1. MgGa2SnN4 (space group Pc, monoclinic): r2SCAN net moment 0.00 μB/atom
2. Sc2TiTa2Si4 (space group Pnma): r2SCAN net moment 0.00 μB/atom
3. Cs2PtTe2S (space group P-1, triclinic): r2SCAN net moment 0.00 μB/atom
4. U3Hf5C8 (space group C2/m, monoclinic): r2SCAN (remark: the magnetic order is undecided) net moment 0.00 μB/atom
5. Ba6Mo5O20(BO3) (space group P-1, triclinic): r²SCAN+U (remark: the magnetic order is undecided) net moment 0.03 μB/atom
6. ZnAlON (space group P3m1, trigonal): r2SCAN net moment 0.00 μB/atom
7. Rb3SbTe4 (space group I-43m): r²SCAN+rVV10 net moment 0.00 μB/atom
8. KZnH3 (space group P2_12_12_1, orthorhombic): r2SCAN net moment 0.00 μB/atom
9. CsSbS6 (space group Pmn21): r²SCAN+rVV10 net moment 0.00 μB/atom
10. NaMgAl2SbTe3 (space group Cm, monoclinic): r²SCAN+rVV10 net moment 0.00 μB/atom
11. NdScSi (space group I4/mmm): r²SCAN+rVV10 (remark: 4f moments left out) net moment 0.33 μB/atom
12. Nb5P4 (space group I4/m, tetragonal): r2SCAN net moment 0.00 μB/atom